Computed values

| Formula | Case | Method | Remark | Thermodynamic charge-state transition energy (0/-2) from the valence band top of In0.5Ga0.5As [eV] |
|---|---|---|---|---|
| interstitial O near the interface of Al2O3 on cation-terminated In0.5Ga0.5As(001) | 5.8 Å into the amorphous Al2O3 from interface 1, the upper cation-terminated (001) face of In0.5Ga0.5As against Al2O3, bonded to 2 Al + 1 O at charge 0, bonded to 3 Al at charge -2 | TASK | one site in one model; one charge is only metastable; includes a wider rearrangement of the stack; not converged with the cell's size; the same calculation in HSE06 missed its lab check | -1.42 |